With a mean-field microkinetic model on RPBE//rev-vdW-DF2 (worse than guessing on published processes), we obtain for thermal (plasma-free) ALD of Rh on Rh(211), Rh(CH2CHCH2)(CO)2 + NH3 chemistry (doses: 10 Pa for 2 s then 100 Pa for 10 s, with 5 s purges) (remark: this model missed its lab check; every site acts as a step edge in the model; the precursor already loosens a ligand as it lands; the model has no sink for the precursor's carbon, so any that stays limits growth; no growth of Rh, with solid C favoured; that may be false, as this functional puts deposition too far uphill; not yet steady) a net Rh growth per cycle (100 °C) of 0.028 atoms/nm².
With a mean-field microkinetic model on optB88-vdW//rev-vdW-DF2 (worse than guessing on published processes), we obtain for thermal ALD of RhSi on Si-terminated MnP-type RhSi(011) (axes b < a < c) from Rh(CH2CHCH2)(CO)2, then SiH2Cl2 (doses: 10 Pa for 2 s then 100 Pa for 10 s, with 5 s purges) (remark: this model missed its lab check; growth from the precursor alone may be false; the model has no sink for the precursor's carbon, so any that stays limits growth; some by-products' volatility is assumed; unlimited, CVD-like growth from an endless supply of gas, off the film's composition, with solid C favoured) a net Rh growth per cycle (400 °C) of 16 atoms/nm² and a net Si growth per cycle (400 °C) of 11 atoms/nm².